HSE06 predicts that Mg substituting for Ag in SrAg2Al5 (space group Immm) (1 in 8) has a mean density of states in a window of roughly ±0.4 eV centred on E_F of 0.263 states/eV per atom.
LDA gives Ba₂Zn₄AlSn₃ intermetallic (space group P-4m2, #115) (remark: doubtful) a mean density of states in a window of roughly ±0.4 eV centred on E_F of 0.275 states/eV per atom.
HISS predicts that Ag₃ZnIn₃ intermetallic (space group P6₃/mmc, #194) has a mean density of states in a window of roughly ±0.4 eV centred on E_F of 0.292 states/eV per atom.
PBEsol gives Al₈C₃N₄ (space group R-3m, #166) a mean density of states in a window of roughly ±0.4 eV centred on E_F of 0.090 states/eV per atom.
LAK predicts that Ti_W⁰ in TiNbWN₃ (titanium niobium tungsten nitride) (space group P3m1, #156) (periodic cell with 24 atoms) has a mean density of states in a window of roughly ±0.4 eV centred on E_F of 0.316 states/eV per atom.
MS-PBEl gives Pt substituting for Pd in NdPdSb2 (space group P4/nmm) (25% Pt) a mean density of states in a window of roughly ±0.4 eV centred on E_F of 0.984 states/eV per atom, an electron spin polarization in an energy window around E_F of 40.53 %, a total spin moment m_s of the cell of 13.13 Bohr magnetons and a max. atomic spin moment m_s of 2.827 Bohr magnetons.
PBEsol gives Ni_Cu (site 3 of 3) in Mg₃IrCu₂ intermetallic (space group P-3m1, #164) (1 of 12 replaced) a mean density of states in a window of roughly ±0.4 eV centred on E_F of 0.352 states/eV per atom.
rVV10 gives Ta₂Pt₃S₂Se₈ (space group P-1, #2) a mean density of states in a window of roughly ±0.4 eV centred on E_F of 0.341 states/eV per atom.
r2SCAN+SOC gives Ag substituting for Pd in NbPdSi (space group Pnma) (1 in 8) a mean density of states in a window of roughly ±0.4 eV centred on E_F of 0.509 states/eV per atom.
r2SCAN+rVV10+SOC gives Sr₂Pt₄CuAl₃ intermetallic (space group P-4m2, #115) a mean density of states in a window of roughly ±0.4 eV centred on E_F of 0.430 states/eV per atom.
r2SCAN-L predicts that V_Sc⁰ in ScRhAu₂ intermetallic (space group P4/mmm, #123) (periodic cell with 32 atoms) has a mean density of states in a window of roughly ±0.4 eV centred on E_F of 0.365 states/eV per atom.
r2SCAN+SOC predicts that a neutral La-on-Rh antisite in LaRh2Zn3 (space group P6/mmm) (36-atom cell) has a mean density of states in a window of roughly ±0.4 eV centred on E_F of 0.517 states/eV per atom.